Computed values

prereaction complex for gas-phase formation of Nb(HCOO)Br4 and HBr from NbBr5 and HCOOH by protonolysis, total electron spin 0; ωB97M-V//ωB97X-D3(BJ) (remark: not checked against measurements); ΔH_298 with respect to the isolated reactants: -74.0 kJ/mol
bare RuAl(110), surface Al atom (bonded to 6 Ru and 3 Al, and to N and C of the adsorbate; 0.3 Å below the adsorbate-free surface's top heavy atom) beside intact adsorbed pyridine, coverage 1.00 per nm²; PBEsol ΔSCF on r2SCAN+rVV10 geometries (remark: its lab check passed, but had no case like this; its calibration, in a metal, may not carry over); Al 2p3/2 core-electron binding energy (CEBE) from EF on a scale anchored to one measured line: 72.16 eV
alpha-quartz SiO2, O self-interstitial (O_i), ground-state configuration in each charge state; r2SCAN (remark: not checked against measurements); algebraically smallest eigenvalue of Pij, the elastic dipole tensor, in the 0 charge state (positive if the crystal expands): -0.5 eV; P2 (q = 0), elastic dipole tensor eigenvalue with P1 ≤ P2 ≤ P3 (positive for expansion): 0.6 eV; largest eigenvalue of the defect force-dipole tensor at charge 0 (positive when the defect expands the lattice): 12.0 eV
BaIrGe3 [I4mm], r2SCAN structure; HSE06 + Boltzmann transport with a constant mean free path (remark: the same calculation in r2SCAN missed its lab check; the mean Hall coefficient's sign depends on the scattering that is assumed); single-band carrier concentration at 295 K from the absolute value of the mean RH: 19.0 ×10²² cm⁻³; carrier Hall mobility normalised to a mean free path of 1 nm at 295 K: 0.154 cm2/V·s